Q: What does PBEsol give for D022 TaPt3 (I4/mmm) (remark: without LO-TO splitting)?
A: The highest Γ-point phonon frequency is 171 cm⁻¹.

Q: What does MACE-MPA-0 (machine-learned potential) give for K3Au2Br (P4/mmm) (remark: without LO-TO splitting)?
A: The highest Γ-point phonon frequency is 133 cm⁻¹.